First-principles data

When CsRbPtCl₆ (space group F-43m) is calculated with DFT (PBEsol) (remark: doubtful: it includes the strain energy of another functional's geometry), the alloy formation enthalpy from the Fm-3m parent compounds Rb₂PtCl₆ and Cs₂PtCl₆ is 2.161 meV/atom.